DFT results

With hybrid DFT (HSE06), we obtain for LiAuBr2 [R-3m] a reciprocal of the direction-averaged inverse hole effective mass of 1.145 m₀. With TASK, we obtain for MgHg3STe3 [Amm2] a reciprocal of the direction-averaged inverse hole effective mass of 0.125 m₀. Calculations on ordered Sr$_{2}$Hf$_{0.5}$Ti$_{0.5}$O$_{4}$ [Cmmm] with DFT (PBEsol) (remark: doubtful) yield a reciprocal of the direction-averaged inverse hole effective mass of 1.491 m₀. With DFT (PBEsol), we obtain for CsYSnCl$_{6}$ [P312] (remark: doubtful) a reciprocal of the direction-averaged inverse hole effective mass of 5.671 m₀. With r2SCAN+rVV10, we obtain for Rb$_{2}$PdBr$_{4}$Cl$_{2}$ [I4/mmm] (remark: doubtful) a reciprocal of the direction-averaged inverse hole effective mass of 0.962 m₀. With mBJ, we obtain for YSnSbO$_{6}$ [P$\bar{3}$1m] (remark: doubtful) a reciprocal of the direction-averaged inverse hole effective mass of 6.494 m₀. With DFT (r2SCAN), we obtain for ScInN2 [Pmma] (remark: doubtful) a reciprocal of the direction-averaged inverse hole effective mass of 0.540 m₀. Calculations on AuAlGeSe$_{4}$ [C2] with TM yield a reciprocal of the direction-averaged inverse hole effective mass of 1.262 m₀. With mBEEF, we obtain for Ba$_{4}$SbAsH$_{2}$ [Imma] a reciprocal of the direction-averaged inverse hole effective mass of 0.465 m₀. With DFT (r2SCAN), we obtain for Ag2Ga2GeO6 [C2/m] a reciprocal of the direction-averaged inverse hole effective mass of 1.858 m₀, a G$_{Hill}$ of 38.77 GPa, a VRH-averaged elastic modulus E of 105.5 GPa, a Poisson's ratio ν$_{H}$ in the Hill approximation of 0.361, a v$_{L}$ (polycrystal) of 5.350 km/s and an aggregate shear-wave velocity V$_{S}$ of 2.495 km/s. With DFT (PBEsol), we obtain for Ba4SnGe3O12 [P1] a reciprocal of the direction-averaged inverse hole effective mass of 2.789 m₀ and an E$_{mix}$ (ref. BaGeO$_{3}$ and BaSnO$_{3}$, both P212121) of 13.34 meV atom⁻¹. With r2SCAN+D3(BJ), we obtain for Sn$_{4}$PtS$_{8}$Se$_{2}$ [Cm] (remark: doubtful) a reciprocal of the direction-averaged inverse hole effective mass of 0.646 m₀. With r2SCAN+D3(BJ), we obtain for calcium diselenite [C2/c] (remark: doubtful) a reciprocal of the direction-averaged inverse hole effective mass of 2.651 m₀. Calculations on a sheet of Cu$_{2}$MoSe$_{4}$ [I$\bar{4}$2m] (4 ML) with r2SCAN+rVV10 yield a reciprocal of the direction-averaged inverse hole effective mass of 0.789 m₀. With SOGGA, we obtain for Ba2UMnS5O [I4mm] (remark: doubtful: the gap is so narrow that the bands may be inverted) a reciprocal of the direction-averaged inverse hole effective mass of 1.832 m₀. With DFT (PBEsol), we obtain for Bi$_{8}$S$_{9}$O$_{3}$ [P1] a reciprocal of the direction-averaged inverse hole effective mass of 0.832 m₀. Calculations on Hg$_{4}$Mg$_{8}$TeS$_{7}$Se$_{4}$ [P3m1] with AM05 yield a reciprocal of the direction-averaged inverse hole effective mass of 0.277 m₀. With rMGGAC, we obtain for YTaN2O [Pmc21] a reciprocal of the direction-averaged inverse hole effective mass of 0.927 m₀. With hybrid DFT (HSE06), we obtain for Sr4Cu4SOSe2F4 [I4mm] (remark: doubtful) a reciprocal of the direction-averaged inverse hole effective mass of 0.898 m₀. With DFT (PBEsol), we obtain for Ba$_{4}$MgCuGe$_{4}$O$_{14}$ [P$\bar{4}$] (remark: doubtful) a reciprocal of the direction-averaged inverse hole effective mass of 3.528 m₀. Calculations on tin sesquisulfide [R$\bar{3}$] with rev-vdW-DF2 yield a reciprocal of the direction-averaged inverse hole effective mass of 0.860 m₀. Calculations on SrHOBr [P63mc] with WC yield a reciprocal of the direction-averaged inverse hole effective mass of 1.281 m₀, a G$_{Hill}$ of 13.67 GPa, a VRH-averaged elastic modulus E of 36.55 GPa, a single-crystal elastic constant C11 of 65.73 GPa and a single-crystal elastic constant C12 of 30.94 GPa. With rev-vdW-DF2, we obtain for Hf$_{2}$PtS$_{6}$ [C2/m] a reciprocal of the direction-averaged inverse hole effective mass of 0.573 m₀. With DFT (PBEsol), we obtain for Ga$_{5}$Sb$_{2}$AsSe$_{3}$ [Pmm2] (remark: doubtful: the gap is so narrow that the bands may be inverted) a reciprocal of the direction-averaged inverse hole effective mass of 0.217 m₀. With hybrid DFT (HSE06), we obtain for CdInGaSe$_{2}$Te$_{2}$ [C2] a reciprocal of the direction-averaged inverse hole effective mass of 0.304 m₀. With DFT (r2SCAN), we obtain for ordered CsPbI$_{2.25}$Br$_{0.75}$ [Pm] a reciprocal of the direction-averaged inverse hole effective mass of 1.306 m₀ and an E$_{mix}$ (ref. CsPbBr$_{3}$ and CsPbI$_{3}$, both Pnma) of 8.090 meV atom⁻¹. Calculations on Al2GeO5 [Pnnm] with DFT (r2SCAN) yield a reciprocal of the direction-averaged inverse hole effective mass of 2.785 m₀ and a median of the optical transition energies of 12.64 eV. With DFT (r2SCAN), we obtain for Cd$_{2}$HgS$_{2}$Se [Cmc2$_{1}$] a reciprocal of the direction-averaged inverse hole effective mass of 0.250 m₀. Calculations on Rb$_{2}$MgHF$_{3}$ [Immm] with DFT (r2SCAN) yield a reciprocal of the direction-averaged inverse hole effective mass of 2.288 m₀. Calculations on LiTl$_{2}$GaF$_{6}$ [P$\bar{3}$m1] with DFT (PBEsol) (remark: doubtful) yield a reciprocal of the direction-averaged inverse hole effective mass of 1.576 m₀. Calculations on Sb₂OSSe [C2/m, No. 12] with MS-B86bl yield a reciprocal of the direction-averaged inverse hole effective mass of 0.836 m₀. With rVV10, we obtain for a sheet of CdMn2Br6 [P-31m] (2 layers) (remark: doubtful) a reciprocal of the direction-averaged inverse hole effective mass of 1.161 m₀.